Calculated properties

[ωB97X-D3(BJ)] transition state for gas-phase oxidative addition of H2S to PtCl2(CO) to give PtH(SH)Cl2(CO), on the singlet surface: abs(ν_imag) = 514 1/cm, C–S distance for the extra bond between the two reactants = 4.25 angstrom, C–S Mayer BO (additional inter-reactant bond) = 0.14, net Hirshfeld charge on the first reactant moiety = 0.00 e
[RPBE//rev-vdW-DF2] dissociation of adsorbed WOF4 into adsorbed WF4 and O on Cl-covered, Si-terminated tetragonal WSi2(112) (6.4 Cl nm⁻²), A = 1.24 nm² (remark: the layer has a lower arrangement that the search missed; the saddle has no imaginary mode on a rigid slab; the surface itself rearranges; may include a further rebuilding of the surface; it binds differently on the clean surface; the clean surface's value is doubtful): difference in gas-referenced transition-state energy between the covered and clean surfaces (covered − clean) = 1.28 eV
[LDA on r2SCAN+rVV10 geometries] substrate-free Hf0.5Zr0.5O2 film with a thickness of 6 cation layers, cut parallel to the (111) plane of the polar Pca21 crystal, polar axis c, Hf and Zr in alternate planes, with 1 × (OH⁻ added on the positive face and H⁺ added on the negative face), doped with 1 Ge for Hf per 45 Å² cell, dopants in the outermost cation layer at the polarization's negative face (remark: not checked against measurements; includes a lasting rearrangement of the host; sensitive to the arrangement of H): doping-induced change in the vacuum level difference (positive polar surface minus negative polar surface) = -0.03 eV
[RPBE on rescaled rev-vdW-DF2 geometries] Mg in place of one Ru atom 4.4 Å below the Ru(10-11) surface (remark: the same calculation in rev-vdW-DF2 missed its lab check on pure metals): energy to replace one ruthenium atom with magnesium using the elemental solids as reservoirs = 0.58 eV